[PBEsol (partly with r2SCAN force constants) + T-matrix and Boltzmann transport] 4H-silicon carbide in P6_3mc, No. 186, rhodium at the silicon position, 4H phase, 1×10²⁰ cm⁻³ defects on Si h sites, charge state +1, without free-carrier scattering, orientationally averaged (remark: the same calculation in r2SCAN missed its lab check on dopants that give free carriers; the defect's scattering is probably a little low; from a small supercell, whose images affect the defect strongly): lattice contribution to the thermal conductivity at 200 K = 250 W/m·K, lattice contribution to the thermal conductivity at 400 K = 122 W/m·K, lattice contribution to the thermal conductivity at 600 K = 84.8 W/m·K
[LAK ΔSCF on r2SCAN geometries] amorphous 10:1:1 indium-gallium-zinc oxide, O atom (neighbours In at 2.11 Å (which has 5 O), In at 2.23 Å (4 O), In at 2.25 Å (5 O), In at 2.34 Å (5 O); 2.09 Å from the defect) at an O vacancy (charge +2; the missing O was bonded to 4 In; nearest metals In at 2.1 Å, In at 2.3 Å, In at 2.7 Å, In at 2.9 Å and In at 3.2 Å) (remark: not checked against measurements; a learned potential made the glass; without the cell's charged background, about 0.2 eV higher per unit of positive charge): ΔBE(O 1s) relative to the O mean in the defect-free film = 0.65 eV
[r2SCAN ΔSCF on r2SCAN+rVV10 geometries] adsorbate-free CoSi2(111) cut to expose an intact Si-Co-Si sandwich layer, surface Co atom (bonded to 7 Si, and to 2 C of the adsorbate; 0.6 Å below the adsorbate-free surface's top heavy atom) beside intact adsorbed C2H2, surface coverage 0.91 nm⁻² (remark: its lab check passed, but had no case like this): ΔBE(Co 2p3/2) vs. the substrate peak = -0.04 eV, Co 2p3/2 core-level shift excluding final-state screening, relative to the same line of the substrate = 0.07 eV, final-state contribution to the Co 2p3/2 core-level shift relative to the substrate peak = -0.11 eV
[HSE06-D3//r2SCAN+rVV10] HCl on bare Ge(111)-(2×2) featuring adatoms and rest atoms, non-dissociative adsorption, θ = 0.60 nm⁻² (remark: the same calculation in r2SCAN+rVV10 missed its lab check): E_ads (negative for stable adsorption) = -0.35 eV
[transition-state theory on rev-vdW-DF2//r2SCAN+rVV10] disordered RuO2 layer on Ru(0001), with 3.8 OH per nm² (a model of ruthenium's native oxide), reaction O-[C3H9Si]* + Ru(EtCp)2 → O-Ru(EtCp)* + [C3H9Si]EtCp (Ru(EtCp)2 = bis(ethylcyclopentadienyl)ruthenium) at a full inhibitor layer of (dimethylamino)trimethylsilane (bound by SiMe3(NMe2) + H* → SiC3H9* + C2H7N; 2.5 per nm²), 1.57 nm² cell, gas at 10 Pa (remark: not checked against measurements; from a constrained structure, not a true saddle; its electronic state is in doubt; one patch of a glass that a learned potential made; the final products' energy is unknown; with estimated vibrations): log10 of the net rate per site in s⁻¹ at 150 °C, for this reaction in the absence of competing ones = -47.8, log10 of the net rate per site in s⁻¹ at 250 °C, for this reaction in the absence of competing ones = -39.0, log10 of the net rate per site in s⁻¹ at 350 °C, for this reaction in the absence of competing ones = -33.0
[LC-ωPBE-D3(BJ)/SMD//B3LYP-D4 with no outer waters and a literature proton hydration energy] aqueous equilibrium [Hf(OH)2(H2O)6]²⁺ + Cl⁻ + H⁺ ⇌ [HfCl(OH)(H2O)6]²⁺ + H2O (remark: not checked against measurements, and ωB97M-V/SMD's mean absolute error on binding constants is 8.1 log units): common logarithm of the reaction equilibrium constant at 25 °C = 8.6
[HSE06 on r2SCAN geometries] amorphous-phase InGaZnO4, O atom (bonded to 2 In, 1 Ga and 1 Zn; 3.44 Å from the defect) at an O vacancy holding one H (charge +1; as H on metal; the missing O was bonded to 2 Ga and 1 Zn; nearest metals Ga at 1.9 Å, Zn at 2.4 Å, Ga at 2.9 Å, Ga at 3.0 Å and In at 3.5 Å) (remark: such values missed their lab check; a learned potential made the glass): C_Q(¹⁷O) = 3.31 MHz
[r2SCAN-D4//PBE0-D3(BJ)] gas-phase reaction Si(NHEt)(NMe2)3 → Si(NH2)(NMe2)3 + C2H4 (remark: not checked against measurements): single-step barrier height in enthalpy at 298 K = 279.0 kJ/mol
[RPBE + defect scattering theory] ruthenium in P6_3/mmc, No. 194, interstitial fluorine atom: isotropic average of the dilute-limit defect resistivity per at.% = 8.24 μΩ cm per at.%
[r2SCAN+rVV10] 180° domain wall on (100) in polar orthorhombic (Pca21) ZrO2, with the tetragonal pattern kept and the polar layers in register (remark: not checked against measurements): domain wall formation energy per unit area = 214.8 mJ/m², domain-wall migration barrier for a one-step shift of the whole wall, with O staying in its cation tetrahedron = 63.5 mJ/m², threshold field E_th for barrierless rigid DW displacement at 0 K, O ions remaining in their cation tetrahedra = 5.8 MV/cm, change of P across the DW, with O remaining inside its cation tetrahedron = 107.4 μC/cm², normal expansion at the domain wall, δ_⊥ = 2 pm
[PBE0-D3(BJ)] gas-phase reaction SiH2(NMe2)2 + HF → SiHF(NMe2)2 + H2 (remark: not checked against measurements; the barrier from the reactants' complex may be much higher): single-step enthalpy barrier at 298 K from separated reactants = 89.8 kJ/mol, entropy of activation at 298 K and 1 bar (elementary step, from separated reactants) = -151 J/(mol K)
[PBE0-D3(BJ)] gas-phase reaction PPhCl2 → PCl2 + Ph: reactant P-C distance to the leaving group = 1.816 angstrom, cumulative Wiberg-Mayer bond order of the leaving ligand to the remaining fragment = 0.96, reciprocal of the compliance constant of the bond that breaks = 304 N/m, q_Bader(leaving ligand) in the reactant = -0.48 e, electronic dissociation energy to frozen fragments = 343 kJ/mol
[r2SCAN+rVV10] one Ga atom on free-standing monolayer h-BN with a four-atom hole (one N and its three neighbours) whose 6 rim atoms each carry one H (remark: this method missed its lab check): binding strength at the deepest site, measured from the isolated atom (positive if bound) = 0.50 eV, E_TS (through-sheet penetration, free atom = 0) = 0.52 eV, formation energy at the most stable site, referenced to bulk Ga = 2.54 eV, energy relative to bulk Ga at the transition state for passing through = 3.55 eV, ΔE at the most stable site, relative to an adatom on the defect-free sheet = -0.17 eV, energy at the top of the pass-through path measured from the adatom state on the pristine monolayer = 0.84 eV
[r2SCAN on r2SCAN+rVV10 geometries] hydrogenated amorphous silicon carbide (SiC:H) with 42% H (modelled as Si40C44H60), one Kr atom, at one cell's lowest site, centred 2.44 Å from the nearest atom of the undisturbed glass, closest contact Kr to H 2.59 Å (remark: not checked against measurements; the glass is a bond-switching model): insertion energy (from the gas phase, negative when bound) = 0.20 eV
[r2SCAN+rVV10] polar orthorhombic (Pca21) HfO2 with N on 1.56% of the anion sites and F on 1.56% of the anion sites, Hf32O62NF periodic cell, no epitaxial constraint, relaxed lattice: average QTAIM atomic charge of Hf = 2.73 e, average QTAIM atomic charge of O = -1.37 e, average QTAIM atomic charge of N = -1.72 e, average QTAIM atomic charge of F = -0.82 e
[r2SCAN+rVV10] m-HfO2 (-101) slab in vacuum (P21/c, 8 cation layers), with 3 adsorbed NH3 per face in a 35 Å² surface unit cell (remark: not checked against measurements; some molecules are loosely bound and turn easily; sensitive to the arrangement of H): ECN of cation layer 1 from the higher-vacuum-level face = 6.2, ECN of cation layer 2 from the higher-vacuum-level face = 6.8, ECN of cation layer 3 from the higher-vacuum-level face = 6.7, ECN of cation layer 4 from the higher-vacuum-level face = 6.7, ECN of cation layer 5 from the higher-vacuum-level face = 6.8, ECN of cation layer 6 from the higher-vacuum-level face = 6.7
[r2SCAN+rVV10] Zr(NEtMe)4 adsorbed on bare C54-TiSi2(001), coverage 0.64 per nm², intact (remark: not checked against measurements; the thin slab distorts; the surface is metastable, as it has a lower form; a bond of the surface opens): E_ads (negative for stable adsorption) = -3.45 eV
[r2SCAN+rVV10//rev-vdW-DF2] AlCl2I* on Al-terminated θ-CuAl2(001) (remark: the same calculation in rev-vdW-DF2 missed its lab check): adsorption energy (negative values indicate binding) = -1.96 eV, formation energy taking Al(s), HCl(g), HI(g) and H2(g) as the reference states = -4.98 eV
[ωB97M-V//ωB97X-D3(BJ)] process e⁻ + As(SH)2 → As(SH) + SH⁻ (dissociative attachment, gas phase) (remark: not checked against measurements): reaction threshold energy from thermochemistry at 0 K = 0.27 eV
[DFT-PBEsol] OH-terminated wurtzite ZnO(0001) (5.6 bridging OH nm⁻²), band of the O-H stretch of OH bonded to three Zn (6 modes per cell), cell area 1.1 nm² (remark: the slab has an unscreened polarization field): average length of the stretching bonds = 0.972 angstrom
[rev-vdW-DF2] transfer of one N(CH3)2 ligand from adsorbed Al(N(CH3)2)(C2H5) to the Al-terminated γ-TiAl(110) surface to leave adsorbed Al(C2H5) (remark: this method puts whole depositions too far uphill): energy change of the surface reaction, each species adsorbed on its own = 0.20 eV
[PBEsol on rescaled r2SCAN geometries] tantalum arsenide in I4_1md, No. 109, isolated 1.21 nm thick (100) slab, at 300 K, for charge transport in the [001] direction in a slab of 7 atomic planes (remark: not checked against measurements; functionals differ widely on its moments): width-normalized ballistic conductance = 1.98 G₀/nm, ballistic conductance per unit cross-sectional area = 0.128 ×10¹⁵ S/m², bulk-normalized ballistic conductance per area = 6.71, relative conductivity σ/σ_bulk (constant-τ approximation, same τ for both) = 3.94
[ωB97X-D3(BJ)] gaseous [(NbCl5)2]⁻, doublet, anion of: niobium pentachloride dimer: lowest Hirshfeld spin population (N_α − N_β) on one Cl atom = -0.01, maximum Hirshfeld atomic spin population for Cl = 0.08
[binary-encounter-Bethe (BEB) theory on Hartree-Fock orbitals with an ωB97M-V threshold] gaseous Sb(SiH3)3, name: tris(silyl)antimony (remark: not checked against measurements): total electron ionization cross section at 10 eV = 0.343 Å², total electron ionization cross section at 12 eV = 1.63 Å², total electron ionization cross section at 15 eV = 4.27 Å², total electron ionization cross section at 20 eV = 8.91 Å², total electron ionization cross section at 30 eV = 14.8 Å², total electron ionization cross section at 50 eV = 18.0 Å²
[DFT-r2SCAN] interstitial O2 in a-InGaZnO with In:Ga:Zn = 3:1:2, mean across sites adjacent to voids (remark: a learned potential made the glass; not checked against measurements, and a related check on crystals missed): transition level ε(0/2-) measured down from the CBM = 0.26 eV, transition level ε(0/1-) measured down from the CBM = 0.32 eV, transition level ε(1-/2-) measured down from the CBM = 0.15 eV
[rev-vdW-DF2//r2SCAN+rVV10] amorphous Al2O3 surface bearing 7.2 OH groups per nm², reaction C2H5S* + H* → EtSH at a full inhibitor layer of ethanethiol (bound by EtSH + OH* → C2H5S* + H2O; 4.5 per nm²), 1.11 nm² supercell (remark: r2SCAN+rVV10 missed its lab check on layers' densities and losses; an unconfirmed saddle; one patch of a glass that a learned potential made; the slab has a lower form): activation energy = 0.85 eV
[B2GP-PLYP-D3(BJ)//ωB97X-D3(BJ)] gas-phase dissociative electron attachment e⁻ + InF3(PMe3) → InF3⁻ + PMe3 (remark: not checked against measurements): reaction threshold energy from thermochemistry at 0 K = -0.75 eV
[r2SCAN-D4/SMD//B3LYP-D4 with no outer waters] aqueous conversion of [TeO2(HO2)(OH)3]²⁻ (octahedral, singlet, ligand bound by 1 O, protonated at O) to [TeO3(HO2)(OH)]²⁻ (trigonal bipyramidal, singlet, ligand bound by 1 O, protonated at O), balanced by liquid water; ligand, in any protonation state: peroxide (remark: not checked against measurements): standard free energy change ΔG° at 25 °C = 16.7 kJ/mol
[DFT-r2SCAN] amorphous ternary oxide containing indium and gallium in a mole ratio of 3 to 1, In atom (bonded to 6 O; to 5 O without the defect; 3.56 Å from the defect) at an O vacancy (charge +2; the missing O was bonded to 1 In and 2 Ga; nearest metals Ga at 2.0 Å, Ga at 2.1 Å, In at 2.2 Å, Ga at 3.2 Å and In at 3.2 Å) (remark: not checked against measurements; a learned potential made the glass; without the cell's charged background, about 0.2 eV higher per unit of positive charge; with the core hole its sign may differ): In 1s binding energy shift without final-state effects, relative to the In average in the defect-free film = -0.49 eV, In 1s BE shift (initial state only, same atom, defective minus pristine) = -0.13 eV
[harmonic transition-state theory on rev-vdW-DF2] the reaction AlH2F* → AlH2* + F* on Mo(110) (remark: this method missed its lab check on barriers): log₁₀ of the forward rate constant k_f (s⁻¹) at 200 °C = 1.7, log₁₀ of the forward rate constant k_f (s⁻¹) at 300 °C = 3.6, log₁₀ of the forward rate constant k_f (s⁻¹) at 400 °C = 5.0, common logarithm of the rate constant of the back reaction in s⁻¹ per site, at 300 °C and unit coverages = 10.2, log10 of the reactive uptake coefficient per gas-surface collision at T = 300 °C = 0.0
[ωB97M(2)//PBE0-D3(BJ)] gas-phase reaction SiF3(StBu) → SiF3(SH) + Me2C=CH2 (remark: not checked against measurements): reaction enthalpy at 298 K = 80.8 kJ/mol
[optB88-vdW//rev-vdW-DF2] adsorbed Ru(C2H5)Cl(CO)3 + adsorbed H → adsorbed RuCl(CO)3 + adsorbed C2H6 on Al-terminated RuAl(100) (remark: this method puts whole depositions too far uphill): energy change of the surface reaction, each species adsorbed on its own = -0.69 eV